Computed values

InZnSr4 [P4/mmm, No. 123], +2.4% [001] uniaxial strain by hybrid DFT (HSE06) (remark: without LO-TO splitting) → top zone-centre optical mode 109 1/cm
Y4C2SbP [P-6m2, No. 187] by hybrid DFT (HSE06) (remark: without LO-TO splitting) → top zone-centre optical mode 506 1/cm
RuCr4 [I4/m, No. 87], +2% biaxial strain parallel to (001) by PET-OMAD-S (machine-learned potential) (remark: without LO-TO splitting) → top zone-centre optical mode 285 1/cm
Ag3SeF [R3, No. 146], at the lattice parameters of Ag3SF by DFT (r2SCAN) (remark: without LO-TO splitting) → top zone-centre optical mode 299 1/cm
AgBa2O2Cl [R-3m, No. 166] by DFT (PBEsol) (remark: without LO-TO splitting) → top zone-centre optical mode 548 1/cm
AlMg2AgTe4 [I-42m, No. 121], under 1.5 GPa by HSEsol (remark: without LO-TO splitting) → top zone-centre optical mode 327 1/cm
GaLa3Sc4O12 [P-1, No. 2] by DFT (PBEsol) (remark: without LO-TO splitting) → top zone-centre optical mode 681 1/cm
Zn5S2SeTe2 [Cm, No. 8] by Stillinger-Weber (force field) (remark: without LO-TO splitting) → top zone-centre optical mode 430 1/cm
antiperovskite SnSr3O by DFT (r2SCAN) (remark: without LO-TO splitting) → top zone-centre optical mode 251 1/cm
hexagonal NbB2, +1.6% (10-10) biaxial strain, out-of-plane dimension fixed by DFT (PBEsol) (remark: without LO-TO splitting) → top zone-centre optical mode 801 1/cm
FeMn2Ta3 [P4/mmm, No. 123] by MACE-MPA-0 (machine-learned potential) (remark: without LO-TO splitting) → top zone-centre optical mode 251 1/cm
B19′ TiNi, -1% [100] uniaxial strain by hybrid DFT (HSE06) (remark: without LO-TO splitting) → top zone-centre optical mode 262 1/cm
TiHf3C2Ge2 [P3m1, No. 156] by PET-OMat-S (machine-learned potential) (remark: without LO-TO splitting) → top zone-centre optical mode 588 1/cm
Zn3Ta [P4/mmm, No. 123] by hybrid DFT (HSE06) (remark: without LO-TO splitting) → top zone-centre optical mode 203 1/cm
AgK2OI [P4/mmm, No. 123] by SevenNet-l3i5 (machine-learned potential) (remark: without LO-TO splitting) → top zone-centre optical mode 382 1/cm
BeRbSb [P-6m2, No. 187] by DFT (PBEsol) (remark: without LO-TO splitting) → top zone-centre optical mode 495 1/cm